Simulation summary

compound  symmetry  case  functional  remark  result
AsSiTe₂Ti₂  P-4m2  ultrathin sheet, number of layers: 1  HSE06+D3(BJ)  -  D(E) averaged from about 0.2 eV below to about 0.2 eV above EF 0.265 states/eV per atom
Nb₂ScSi₂  P4/mbm  (100) face, film thickness 6.9 Å  hybrid DFT (HSE06)  -  D(E) averaged from about 0.2 eV below to about 0.2 eV above EF 0.595 states/eV per atom
MoNb₅W₄  P4/mmm  (110) face, film thickness 9.1 Å  DFT (r2SCAN)  doubtful  D(E) averaged from about 0.2 eV below to about 0.2 eV above EF 0.755 states/eV per atom
Au₂LaNi  Cmcm  (001) face, film thickness 7.5 Å  DFT-PBEsol  -  D(E) averaged from about 0.2 eV below to about 0.2 eV above EF 0.642 states/eV per atom
Mg3Y3CuZn2  P-62m  (10-10) surface, 19.2 Å film  DFT-PBEsol  -  D(E) averaged from about 0.2 eV below to about 0.2 eV above EF 1.037 states/eV per atom
Hf₄Pd  I4/mmm  (110) face, film thickness 6.8 Å  DFT-PBEsol  -  D(E) averaged from about 0.2 eV below to about 0.2 eV above EF 1.216 states/eV per atom
C₃Cr₂Ta₂  C2/m  -  DFT (LDA)  -  D(E) averaged from about 0.2 eV below to about 0.2 eV above EF 0.484 states/eV per atom
S₂Sc₃  R-3c  (0001) face, film thickness 8.8 Å  DFT (r2SCAN)  -  D(E) averaged from about 0.2 eV below to about 0.2 eV above EF 1.089 states/eV per atom
MgHfZn  P4/nmm  -  DFT-PBEsol  -  D(E) averaged from about 0.2 eV below to about 0.2 eV above EF 0.598 states/eV per atom
AuMgPtSc  F-43m  (110) face, film thickness 9.2 Å  hybrid DFT (HSE06)  -  D(E) averaged from about 0.2 eV below to about 0.2 eV above EF 0.532 states/eV per atom
Sc₄Zn  I4/mmm  (101) face, film thickness 12.7 Å  DFT-PBEsol  -  D(E) averaged from about 0.2 eV below to about 0.2 eV above EF 1.532 states/eV per atom
Mg3Au2Zn4  C2/m  (010) surface, 8.5 Å film  DFT-PBEsol  doubtful  D(E) averaged from about 0.2 eV below to about 0.2 eV above EF 0.460 states/eV per atom
Ge₂Nb₃  P4/mbm  (100) face, film thickness 6.8 Å  r²SCAN+D3(BJ)  -  D(E) averaged from about 0.2 eV below to about 0.2 eV above EF 0.937 states/eV per atom
Ni5Ge  Cmme  (110) surface, 6.0 Å film  hybrid DFT (HSE06)  -  D(E) averaged from about 0.2 eV below to about 0.2 eV above EF 0.260 states/eV per atom; spin polarization around the Fermi energy -10.48 %; max. atomic spin moment ms 0.975 μ_B
Co₂S₂Sc₇  Imm2  (010) face, film thickness 6.8 Å  DFT-PBEsol  -  D(E) averaged from about 0.2 eV below to about 0.2 eV above EF 1.206 states/eV per atom
WSnS2Se2  Cm  sheet, 3 layers  r²SCAN-L  -  D(E) averaged from about 0.2 eV below to about 0.2 eV above EF 0.326 states/eV per atom
PtSe₈Sn₂Ta  Pm  ultrathin sheet, number of layers: 1  SOGGA  -  D(E) averaged from about 0.2 eV below to about 0.2 eV above EF 0.253 states/eV per atom
Mo₅W₄  I4/mmm  (110) face, film thickness 20.0 Å  SOGGA  doubtful  D(E) averaged from about 0.2 eV below to about 0.2 eV above EF 0.620 states/eV per atom
AuNb₈  I4/mmm  (100) face, film thickness 14.5 Å  SOGGA  -  D(E) averaged from about 0.2 eV below to about 0.2 eV above EF 1.139 states/eV per atom
BiLaY  P4/nmm  (100) face, film thickness 9.2 Å  r²SCAN+SOC  -  D(E) averaged from about 0.2 eV below to about 0.2 eV above EF 1.253 states/eV per atom
Au4CuGa  Cmmm  (010) surface, 21.7 Å film  DFT-PBEsol  doubtful  D(E) averaged from about 0.2 eV below to about 0.2 eV above EF 0.262 states/eV per atom
Co₂P₂Zr  -  (100)-oriented film, ~7 Å thick, indexed on the ordered crystal's axes  HSE12  -  D(E) averaged from about 0.2 eV below to about 0.2 eV above EF 0.241 states/eV per atom; spin polarization around the Fermi energy 16.41 %; max. atomic spin moment ms 1.405 μ_B
N₆TaTi₂Zr₃  C2/m  (010) face, film thickness 14.0 Å  DFT-PBEsol  -  D(E) averaged from about 0.2 eV below to about 0.2 eV above EF 0.429 states/eV per atom
CaGe₂Rh₂  P4/nmm  (100) face, film thickness 4.2 Å  DFT (LDA)  -  D(E) averaged from about 0.2 eV below to about 0.2 eV above EF 0.565 states/eV per atom